Calculated properties

RPBE-D3(0) on r2SCAN+rVV10 geometries run on one CH4 molecule on free-standing monolayer h-BN with a 13-atom hole (the three rings about one B) whose 9 rim atoms each carry one H (remark: r2SCAN+rVV10 missed its lab check on the few such cases measured; partly strain, at r2SCAN+rVV10's lattice constant; only a gas that has settled in a well meets a barrier) finished: E_TS − E_sheet − E_gas for permeation = -0.179 eV
RPBE-D3(0) on r2SCAN+rVV10 geometries run on one O2 molecule on free-standing graphene with a six-atom hole (one ring) whose 6 rim atoms each carry one H (remark: r2SCAN+rVV10 missed its lab check on the few such cases measured; the gas may also react with the sheet; partly strain, at r2SCAN+rVV10's lattice constant) finished: E_TS − E_sheet − E_gas for permeation = 0.91 eV, energy barrier E_b for crossing the membrane from the physisorption well = 1.04 eV
RPBE-D3(0) on r2SCAN+rVV10 geometries run on one NO molecule on free-standing monolayer 1H-MoS2 with a vacancy of one Mo and all its six S neighbours (remark: r2SCAN+rVV10 missed its lab check on the few such cases measured; the empty opening is metastable; one such state, which may not be the lowest) finished: dissociative chemisorption energy with respect to the gas-phase reference = -7.50 eV
r2SCAN+rVV10 run on one He atom on a free-standing trigonal prismatic (1H) MoSe2 monolayer with one top-plane Se atom removed (remark: r2SCAN+rVV10 missed its lab check on the few such cases measured) finished: E_TS − E_sheet − E_gas for permeation = 4.58 eV, adsorption energy in the physisorption well on the upper side, negative if bound = -0.020 eV, sieving barrier relative to the upper-side physisorption well = 4.60 eV